Calculated properties

(110) WRu3Al2 surface (#123), film thickness 8.5 Å | DFT-r2SCAN | WF 4.88 eV
TlFeS2 (#12) | DFT-r2SCAN (remark: not the ground state; doubtful) | near-Fermi-level density of states (DOS, window half-width ≈ 0.2 eV) 0.650 states/eV per atom
NbRu2Pt (#123) | DFT-r2SCAN | cell parameter a 3.919 Å | c lattice constant 3.845 Å
Ta4IrRhNi16 (P-1) | DFT-r2SCAN | V/N 12.0 Å^3/atom
Sc2CoSi2 (#12), Bi incorporated on the Si sublattice (next to 1 Co, 7 Sc and 1 Si), 12.5% Bi doping | DFT (LDA) | near-Fermi-level density of states (DOS, window half-width ≈ 0.4 eV) 0.692 states/eV per atom
Y2CF2, (11-20) film, about 7 Å thick (on the ordered crystal's own axes), with Bi for the outermost Y | optB88-vdW | electron affinity (EA) 2.94 eV
Cs3RbRhO4 (Cm) | DFT-PBEsol (remark: doubtful) | harmonic mean of the directional hole effective masses 2.626 m_e
TaVO5 (#62), Hf incorporated on the vanadium sublattice, 1/4 substitution | PBEsol+U (remark: doubtful) | total spin moment per cell 0.151 μ_B | maximum site-projected spin moment 0.029 μ_B
Nb5W3 (#123), neutral vacancy on the W sublattice (site 1 of 2), 32-atom supercell | DFT-HSE06 | near-Fermi-level density of states (DOS, window half-width ≈ 0.4 eV) 0.754 states/eV per atom
Mg2TaAlB8 (P6/mmm), neutral Mg-on-Al antisite, 48-atom cell | DFT-r2SCAN | mean radial shift ⟨Δr⟩ of the defect's first neighbours (negative if inward) 0.024 Å | maximum host-atom displacement Δr_max 0.035 Å
Ru2Rh (#164), neutral C at an interstitial site, 54-atom supercell | DFT-r2SCAN | maximum host-atom displacement Δr_max 0.082 Å
Sc2Ag2C (#166) | PET-OMAD-S (machine-learned potential) | ΔE_f -0.31 eV per atom
Al3GaP3Sb (#38) | DFT-HSE06 | calculated band gap 1.01 eV
AlPt13Pd2 (#38), dopants close together | EAM (force field) | pair interaction energy (negative = attractive) -0.121 eV
(110) SrTcO3 surface (#12), film thickness 10.4 Å | DFT-HSE06 | calculated minimum direct energy gap 1.944 eV
IrSn4 (P4/nbm), (100) surface, 9.5 Å film | DFT (LDA) | WF 4.49 eV